Computed values

Compound  System  Theory  Shortest bond from adsorbate O to surface Ir [Å]
oxygen adatom on the (211) face of iridium with a pre-existing C5H5 adlayer of 1.6 rings per nm²  lateral cell area: 1.82 nm²  rev-vdW-DF2  1.92